gas-phase reaction Zn(NHtBu)2 → Zn(NH2)(NHtBu) + Me2C=CH2 / PBE0-D3(BJ) (remark: not checked against measurements) / reaction enthalpy at 298 K 67.9 kJ/mol / reaction entropy at 298 K and 1 bar 196 J/(mol K)
gas-phase reaction MoBr5 + NH3 → MoBr4(NH2) + HBr / ωB97M(2)//PBE0-D3(BJ) (remark: not checked against measurements) / reaction enthalpy at 298 K 5.9 kJ/mol
gas-phase reaction Sn(NEtMe)2 → SnH(NEtMe) + MeN=CHMe / CCSD(T)//PBE0-D3(BJ) (remark: not checked against measurements) / reaction enthalpy at 298 K 109.6 kJ/mol
gas-phase reaction BMe2(vinyl) → BHMe2 + C2H2 / PBE0-D3(BJ) (remark: not checked against measurements) / reaction enthalpy at 298 K 219.8 kJ/mol / reaction entropy at 298 K and 1 bar 145 J/(mol K)
gas-phase abstraction Ru(cymene)(chd) + H → Ru(cyclo[C(CH(CH3)2)CHCHC(CH2)CHCH])(chd) + H2, chd: 1,3-cyclohexadiene, cymene: p-cymene / r2SCAN-D4//ωB97X-D3(BJ) (remark: the same calculation in ωB97M-V missed its lab check on transition metals' reaction enthalpies) / reaction enthalpy at 298 K -70.4 kJ/mol
gas-phase reaction Ta(NtBu)(NEt2)3 + SiH4 → Ta(NtBu)H(NEt2)2 + SiH3(NEt2) / ωB97M(2)//PBE0-D3(BJ) (remark: not checked against measurements) / reaction enthalpy at 298 K 54.6 kJ/mol
abstraction reaction VOCl3 + H → VOCl2 + HCl in the gas phase / ωB97M-V//ωB97X-D3(BJ) (remark: this method missed its lab check on transition metals' reaction enthalpies) / reaction enthalpy at 298 K -143.2 kJ/mol / Gibbs energy of reaction at 100 °C and 1 bar -164.3 kJ/mol / Gibbs energy of reaction at 200 °C and 1 bar -169.3 kJ/mol / Gibbs energy of reaction at 300 °C and 1 bar -173.9 kJ/mol / Gibbs energy of reaction at 400 °C and 1 bar -178.3 kJ/mol
gas-phase silyl group transfer between Ti(CH3)Cl3 and SiH4 producing Ti(SiH3)Cl3 and CH4 / CCSD(T)//ωB97X-D3(BJ) (remark: not checked against measurements) / reaction enthalpy at 298 K -0.6 kJ/mol
the gas-phase reaction GaH2(NHMe) → GaH3 + HN=CH2 / CCSD(T)//PBE0-D3(BJ) (remark: not checked against measurements) / reaction enthalpy at 298 K 159.3 kJ/mol
vapor-phase oxidative addition (OA) step Pt(CH3)2 + SiH2Cl2 → Pt(SiH2Cl)(CH3)2Cl / r2SCAN-D4//ωB97X-D3(BJ) (remark: the same calculation in ωB97M-V missed its lab check on transition metals' reaction enthalpies) / reaction enthalpy at 298 K -96.7 kJ/mol
gas-phase reaction RuCl4 → RuCl3 + Cl / rev-vdW-DF2//PBE0-D3(BJ) (remark: not checked against measurements; a ground state's spin is unsure) / reaction enthalpy at 298 K 291.4 kJ/mol
gas-phase reaction Rh(acac)3 → Rh(acac)2(CH3) + CH3C(O)CHCO, acac: acetylacetonate / RPBE//PBE0-D3(BJ) (remark: not checked against measurements) / reaction enthalpy at 298 K 127.3 kJ/mol
gas-phase reaction CoCp(CO) + SiH(OSiH3)3 → CoH(Si(OSiH3)3)Cp(CO), second reactant: a molecular model of a hydride; surface modeled: silica / PBE0-D3(BJ)//ωB97X-D3(BJ) (remark: not checked against measurements; the bond is only partly broken in the product) / reaction enthalpy at 298 K -83.0 kJ/mol
gas-phase abstraction Ru(EtCp)2 + CH3 → Ru(cyclo[C(CHCH3)CHCHCHCH])(EtCp) + CH4 / r2SCAN-D4//ωB97X-D3(BJ) (remark: the same calculation in ωB97M-V missed its lab check on transition metals' reaction enthalpies) / reaction enthalpy at 298 K -68.4 kJ/mol
vapor-phase oxidative addition (OA) step Co(CO)2(NO) + CH3OH → CoH(CH3O)(CO)2(NO) / ωB97M-V//ωB97X-D3(BJ) (remark: this method missed its lab check on transition metals' reaction enthalpies; spin-contaminated; a species has a lower, rearranged form; the path may end in a higher isomer of the product) / reaction enthalpy at 298 K 74.8 kJ/mol / Gibbs energy of reaction at 100 °C and 1 bar 133.0 kJ/mol / Gibbs energy of reaction at 200 °C and 1 bar 148.9 kJ/mol / Gibbs energy of reaction at 300 °C and 1 bar 164.6 kJ/mol / Gibbs energy of reaction at 400 °C and 1 bar 180.2 kJ/mol
gas-phase formation of MoH(O)Cl3 and SiCl(CH3)3 from MoOCl4 and SiH(CH3)3 via ligand exchange / PBE0-D3(BJ)//ωB97X-D3(BJ) (remark: not checked against measurements) / reaction enthalpy at 298 K -61.5 kJ/mol
gas-phase reaction SiH3OC(CF3)(CHC(CF3)(O)) → SiH3OC(CF3)(CHCO) + CF3 / CCSD(T)//PBE0-D3(BJ) (remark: not checked against measurements) / reaction enthalpy at 298 K 352.1 kJ/mol
gas-phase reaction N2O → N2 + O / ωB97M-V//PBE0-D3(BJ) (remark: not checked against measurements) / reaction enthalpy at 298 K 162.6 kJ/mol
gas-phase reaction MoOF4 + Si(OOH)(OSiH3)3 → Mo(OOSi(OSiH3)3)(OH)F4, second reactant: a molecular model of a hydroperoxide; surface modeled: silica / ωB97M-V//ωB97X-D3(BJ) (remark: not checked against measurements) / reaction enthalpy at 298 K 22.0 kJ/mol / Gibbs energy of reaction at 100 °C and 1 bar 96.9 kJ/mol / Gibbs energy of reaction at 200 °C and 1 bar 117.8 kJ/mol / Gibbs energy of reaction at 300 °C and 1 bar 138.6 kJ/mol / Gibbs energy of reaction at 400 °C and 1 bar 159.2 kJ/mol
gas-phase reaction SiCl(CH3)3 + SiH3NHSiH3 → Si(CH3)3(N(SiH3)2) + HCl, second reactant: a molecular model of an imide bridge; surface modeled: silicon nitride / PW6B95-D3(BJ)//ωB97X-D3(BJ) (remark: not checked against measurements) / reaction enthalpy at 298 K 37.0 kJ/mol
the gas-phase reaction ReO3Me + NH3 → ReO3(NH2) + CH4 / PBE0-D3(BJ) (remark: not checked against measurements) / reaction enthalpy at 298 K -40.0 kJ/mol / reaction entropy at 298 K and 1 bar 5 J/(mol K)
gas-phase ligand exchange Zn(CH3)2 + Zn(C2H5)2 → Zn(C2H5)(CH3) + Zn(C2H5)(CH3) / PBE0-D3(BJ)//ωB97X-D3(BJ) (remark: not checked against measurements) / reaction enthalpy at 298 K 0.2 kJ/mol
the gas-phase reaction Hf(MeCp)2(CH3)2 + HOSiH2OSiH2OH → Hf(OSiH2OSiH2OH)(MeCp)(CH3)2 + MeCpH, second reactant: a molecular model of a pair of neighbouring silanols; surface modeled: silica; MeCpH: 1-methylcyclopentadiene / PBE0-D3(BJ)//ωB97X-D3(BJ) (remark: not checked against measurements; the new group bends back onto the metal, which a surface may not allow) / reaction enthalpy at 298 K -17.7 kJ/mol
gas-phase reaction NbOCl3 → NbCl3 + O / CCSD(T)//PBE0-D3(BJ) (remark: not checked against measurements) / reaction enthalpy at 298 K 734.7 kJ/mol